DFT results

## the Σ3 (11-1)/(-1-15)[1-10] asymmetric tilt grain boundary in CsCl-type IrAl
LAK + Landauer transport results
remark: the same calculation in r2SCAN missed its lab check on pure metals' clean boundaries; may not be converged
specific resistance: 10.5 fΩ m²
mean electron reflection probability: 74.9 %
Landauer conductance per area: 0.07109 ×10¹⁵ S/m²

## the asymmetric 14.6° tilt grain boundary about [0001], (5 -9 4 0)/(1 -3 2 0) in hcp Ru
r2SCAN + Landauer transport results
remark: this method missed its lab check
specific resistance: 0.449 fΩ m²
mean electron reflection probability (incident from the (5 -9 4 0) grain): 39.1 %
mean electron reflection probability (incident from the (1 -3 2 0) grain): 40.3 %
Landauer conductance per area: 0.8839 ×10¹⁵ S/m²

## the bcc Mo(110) / 7.8 C atoms per nm² / fcc Cu(111) junction, listed from the bottom up, matched at 11:14 surface cells, strained by up to 1.7%, each crystal's close-packed rows turned from the last one's by 4°
r2SCAN + Landauer transport results
remark: this method missed its lab check on sharp joins of pure metals; an idealized interface; a lower structure may exist
specific resistance: 1.20 fΩ m²
mean electron reflection probability (incident from the lower Mo): 58.4 %
mean electron reflection probability (incident from the upper Cu): 57.0 %
Landauer conductance per area: 0.4799 ×10¹⁵ S/m²

## bcc Mo(110) / Y-terminated CrB-type YSi(010) junction, layers listed bottom to top, 14:6 commensurate supercell, up to 1.2% strain, close-packed directions misaligned by 6° between successive crystals
PBEsol + Landauer transport results
remark: the same calculation in r2SCAN missed its lab check on sharp joins of pure metals; an idealized interface
specific resistance: 3.60 fΩ m²
mean electron reflection probability (incident from the lower Mo): 85.4 %
mean electron reflection probability (incident from the upper YSi): 40.1 %
Landauer conductance per area: 0.1741 ×10¹⁵ S/m²

## fcc iridium(111) electrodes sandwiching roughly 10 Å of melt-quenched Ta2N, lowest-energy of 3 small cells, bottom to top, close-packed rows parallel, twin-related leads
LAK + Landauer transport results
remark: the same calculation in r2SCAN missed its lab check on sharp joins of pure metals; a learned potential made the glass
specific resistance: 3.74 fΩ m²
mean electron reflection probability: 87.5 %
Landauer conductance per area: 0.2336 ×10¹⁵ S/m²

## Σ11 (7 7 10)/(1 1 14)[1-10] asymmetric tilt grain boundary in bcc Ta
PBEsol + SOC + Landauer transport results
remark: the same calculation in r2SCAN missed its lab check; a lower structure may exist; may depend on the cell's size
specific resistance: 0.782 fΩ m²
mean electron reflection probability (incident from the (7 7 10) grain): 57.6 %
mean electron reflection probability (incident from the (1 1 14) grain): 58.7 %
Landauer conductance per area: 0.7445 ×10¹⁵ S/m²

## 28.1 O atoms per nm² between two MnP-type NiSi(010) crystals, sequence from the lowest layer up, close-packed atomic rows parallel to each other
LAK + Landauer transport results
remark: the same calculation in r2SCAN missed its lab check on sharp joins of pure metals; an idealized interface; tunneling, so only an order of magnitude; a lower structure may exist
specific resistance: 881 fΩ m²
mean electron reflection probability: 99.8 %
Landauer conductance per area: 0.001133 ×10¹⁵ S/m²

## fcc Cu(111) / D022 Al3Ti(112) junction, layers listed bottom to top, 15:3 commensurate supercell, up to 2.2% strain, close-packed directions misaligned by 11° between successive crystals
r2SCAN + Landauer transport results
remark: this method missed its lab check on sharp joins of pure metals; an idealized interface; it has moments that may be an artifact
specific resistance: 1.34 fΩ m²
mean electron reflection probability (incident from the lower Cu): 67.7 %
mean electron reflection probability (incident from the upper Al3Ti): 29.0 %
Landauer conductance per area: 0.3613 ×10¹⁵ S/m²

## body-centred cubic Mo(110) / melt-quenched TaN / body-centred cubic Mo(110) structure with a TaN thickness near 15 Å, average of 3 small cells, bottom to top, close-packed directions parallel
r2SCAN + Landauer transport results
remark: this method missed its lab check on sharp joins of pure metals; a learned potential made the glass
specific resistance: 5.79 fΩ m²

## Σ17 (334)[1-10] symmetric tilt grain boundary in bcc Mo
LAK + Landauer transport results
remark: the same calculation in r2SCAN missed its lab check
specific resistance: 0.797 fΩ m²
mean electron reflection probability: 48.1 %
Landauer conductance per area: 0.6029 ×10¹⁵ S/m²

## the Σ13 (320)[001] symmetric tilt grain boundary in rock-salt HfN
PBEsol + SOC + Landauer transport results
remark: the same calculation in r2SCAN missed its lab check on pure metals' clean boundaries
specific resistance: 0.994 fΩ m²
mean electron reflection probability: 52.6 %
Landauer conductance per area: 0.5292 ×10¹⁵ S/m²

## Σ3 (11-1)/(-1-15)[1-10] asymmetric tilt grain boundary in rock-salt TiN
LAK + Landauer transport results
remark: the same calculation in r2SCAN missed its lab check on pure metals' clean boundaries; a lower structure may exist
specific resistance: 1.83 fΩ m²
mean electron reflection probability (incident from the (11-1) grain): 71.3 %
mean electron reflection probability (incident from the (-1-15) grain): 67.9 %
Landauer conductance per area: 0.3805 ×10¹⁵ S/m²

## the Σ3 (33-1)/(1 1 13)[1-10] asymmetric tilt grain boundary in fcc Ir
LAK + Landauer transport results
remark: the same calculation in r2SCAN missed its lab check
specific resistance: 0.417 fΩ m²
mean electron reflection probability (incident from the (33-1) grain): 44.6 %
mean electron reflection probability (incident from the (1 1 13) grain): 45.6 %
Landauer conductance per area: 1.082 ×10¹⁵ S/m²

## fcc Cu(111)–P63/mmc Al3Ir(11-20) contact, listed bottom to top, 21:2 surface-cell match, strain ≤ 2.6%, close-packed rows parallel
PBEsol + SOC + Landauer transport results
remark: the same calculation in r2SCAN missed its lab check on sharp joins of pure metals; an idealized interface
specific resistance: 3.62 fΩ m²
mean electron reflection probability (incident from the lower Cu): 84.6 %
mean electron reflection probability (incident from the upper Al3Ir): 40.2 %
Landauer conductance per area: 0.1721 ×10¹⁵ S/m²

## Σ13 (320)[001] symmetric tilt grain boundary in rock-salt TaC
PBEsol + SOC + Landauer transport results
remark: the same calculation in r2SCAN missed its lab check on pure metals' clean boundaries
specific resistance: 1.37 fΩ m²
mean electron reflection probability: 59.3 %
Landauer conductance per area: 0.4317 ×10¹⁵ S/m²

## Σ99 (557)[1-10] symmetric tilt grain boundary in fcc Al
LAK + Landauer transport results
remark: the same calculation in r2SCAN missed its lab check
specific resistance: 0.365 fΩ m²
mean electron reflection probability: 33.4 %
Landauer conductance per area: 0.9156 ×10¹⁵ S/m²